## Zr3Pt3Sb4 (space group I-43d), compare: mixture
PBEsol against the same mixture results
E(compound) − E(competing-phase mixture) in PBEsol: 13 meV atom⁻¹

## Ba9Ge3N10 (space group P63/m), compare: mixture
PBEsol against the same mixture relaxed again results
E(compound) − E(competing-phase mixture) in PBEsol: 80 meV atom⁻¹

## Cr17FeSi36 (space group P4/mmm), compare: mixture
PBEsol against the same mixture relaxed again results
E(compound) − E(competing-phase mixture) in PBEsol: 15 meV atom⁻¹

## RaIrAl4 (space group Pmma), compare: mixture
PBEsol against the same mixture results
E(compound) − E(competing-phase mixture) in PBEsol: 38 meV atom⁻¹

## TbLuBr3 (space group C2/m), compare: mixture
PBEsol against the same mixture relaxed again results
E(compound) − E(competing-phase mixture) in PBEsol: 45 meV atom⁻¹

## Ru5Si (space group P-62m), compare: mixture
PBEsol against the same mixture relaxed again results
E(compound) − E(competing-phase mixture) in PBEsol: 185 meV atom⁻¹

## Lu6PtGe2Si8 (space group Pmm2), compare: mixture
PBEsol against the same mixture relaxed again results
E(compound) − E(competing-phase mixture) in PBEsol: 20 meV atom⁻¹

## TaFe3 (space group P63/mmc), compare: mixture
PBEsol against the same mixture relaxed again results
E(compound) − E(competing-phase mixture) in PBEsol: 156 meV atom⁻¹

## Ti2TaMo3Ru (space group Pnma), compare: mixture
PBEsol against the same mixture relaxed again results
E(compound) − E(competing-phase mixture) in PBEsol: 45 meV atom⁻¹

## Ta8CuAu3 (space group Pmmm), compare: mixture
PBEsol against the same mixture relaxed again results
E(compound) − E(competing-phase mixture) in PBEsol: 28 meV atom⁻¹

## Os3Ir2ZnSi4 (space group R-3m), compare: mixture
PBEsol against the same mixture relaxed again results
E(compound) − E(competing-phase mixture) in PBEsol: 55 meV atom⁻¹

## α-ThSi2-type lanthanum disilicide, compare: mixture
PBEsol against the same mixture relaxed again results
E(compound) − E(competing-phase mixture) in PBEsol: -26 meV atom⁻¹

## TaMo7Ge4Si12 (space group P4/mmm), compare: mixture
PBEsol against the same mixture relaxed again results
E(compound) − E(competing-phase mixture) in PBEsol: 7 meV atom⁻¹

## Ta7PtB8 (space group Pmmn), compare: mixture
PBEsol against the same mixture results
E(compound) − E(competing-phase mixture) in PBEsol: 7 meV atom⁻¹

## Zr2AlN (space group P63/mmc), compare: mixture
PBEsol against the same mixture relaxed again results
E(compound) − E(competing-phase mixture) in PBEsol: 23 meV atom⁻¹

## NbPS (space group Immm), compare: mixture
PBEsol against the same mixture results
E(compound) − E(competing-phase mixture) in PBEsol: 38 meV atom⁻¹

## Y5Ni10Al2 (space group Imm2), compare: mixture
PBEsol against the same mixture relaxed again results
E(compound) − E(competing-phase mixture) in PBEsol: 62 meV atom⁻¹

## Ho3Ni6Ge2 (space group Im-3m), compare: mixture
PBEsol against the same mixture results
E(compound) − E(competing-phase mixture) in PBEsol: 5 meV atom⁻¹

## CrRe3N2 (space group Amm2), compare: mixture
PBEsol against the same mixture relaxed again results
E(compound) − E(competing-phase mixture) in PBEsol: -22 meV atom⁻¹

## Fe4BAs2 (space group I4/mcm), compare: mixture
PBEsol against the same mixture relaxed again results
E(compound) − E(competing-phase mixture) in PBEsol: 102 meV atom⁻¹

## Mn2WSi (space group Fm-3m), compare: mixture
PBEsol against the same mixture relaxed again results
E(compound) − E(competing-phase mixture) in PBEsol: -66 meV atom⁻¹

## ScInTe2 (space group R-3m), compare: mixture
PBEsol against the same mixture relaxed again results
E(compound) − E(competing-phase mixture) in PBEsol: 6 meV atom⁻¹

## RbBe2ScAl6V2O18 (space group R-3m), compare: mixture
PBEsol against the same mixture relaxed again results
E(compound) − E(competing-phase mixture) in PBEsol: 47 meV atom⁻¹

## Ta20N19 (space group R-3m), compare: mixture
PBEsol against the same mixture relaxed again results
E(compound) − E(competing-phase mixture) in PBEsol: 31 meV atom⁻¹

## Zr9Sn3C8 (space group R-3m), compare: mixture
PBEsol against the same mixture relaxed again results
E(compound) − E(competing-phase mixture) in PBEsol: 79 meV atom⁻¹

## Ca3MgSe4 (space group Pm-3m), compare: mixture
PBEsol against the same mixture relaxed again results
E(compound) − E(competing-phase mixture) in PBEsol: 37 meV atom⁻¹

## SrCa2N2 (space group C2/m), compare: mixture
PBEsol against the same mixture relaxed again results
E(compound) − E(competing-phase mixture) in PBEsol: 34 meV atom⁻¹

## K4Zr3Se6 (space group R-3m), compare: mixture
PBEsol against the same mixture relaxed again results
E(compound) − E(competing-phase mixture) in PBEsol: 83 meV atom⁻¹

## LaCo3Ni2 (space group P6/mmm), compare: mixture
PBEsol against the same mixture relaxed again results
E(compound) − E(competing-phase mixture) in PBEsol: 79 meV atom⁻¹

## BaSc6In7Te14 (space group R-3), compare: mixture
PBEsol against the same mixture relaxed again results
E(compound) − E(competing-phase mixture) in PBEsol: 38 meV atom⁻¹

## La5Ag2Sb (space group I4/mcm), compare: mixture
PBEsol against the same mixture relaxed again results
E(compound) − E(competing-phase mixture) in PBEsol: 32 meV atom⁻¹

## Ba10Au3I17 (space group P21/m), compare: mixture
PBEsol against the same mixture relaxed again results
E(compound) − E(competing-phase mixture) in PBEsol: 38 meV atom⁻¹